The (111) surface of L12 Ni3Pt (Pm-3m) (6.3 Å film) was studied in revPBE, where its magnetic moment equals 0.70 μB/atom.
A (101) slab of tetragonal RbFe$_2$As$_2$ (rubidium iron arsenide) (I4/mmm) (thickness t = 10.7 Å) was studied in DFT-PBEsol, where its magnetic moment equals 0.48 μB/atom.
A (101) slab of tetragonal CsFe$_2$As$_2$ (cesium iron arsenide) (I4/mmm) (thickness t = 3.6 Å) was studied in DFT-PBEsol, where its magnetic moment equals 0.87 μB/atom.
Within MS2, a two-dimensional (2D) nanosheet of Cr$_2$ICl$_2$Br$_3$ is found to have a magnetic moment of 0.75 μB/atom.